Cr on W's site in free-standing monolayer 2H-WS2 by HSE06 => favoured charge state q for E$_{F}$ in the middle of the gap 0.00 e, most positive stable charge state 0.00 e, minimum stable defect charge q$_{min}$ -1 e
an adatom of H on free-standing monolayer WSe2 (2H) under 2% biaxial tension by HSE06 (remark: a charge is only barely stable) => favoured charge state q for E$_{F}$ in the middle of the gap 1 e, most positive stable charge state 1 e, minimum stable defect charge q$_{min}$ -1 e
In_Mo in free-standing monolayer 2H-MoSe$_{2}$ by rev-vdW-DF2 => favoured charge state q for E$_{F}$ in the middle of the gap 0.00 e
free-standing 2H-MoS$_{2}$ monolayer containing C_S next to V_S in the opposite S sublayer by dielectric-dependent range-separated hybrid r2SCAN => favoured charge state q for E$_{F}$ in the middle of the gap 0.00 e, most positive stable charge state 1 e, minimum stable defect charge q$_{min}$ -1 e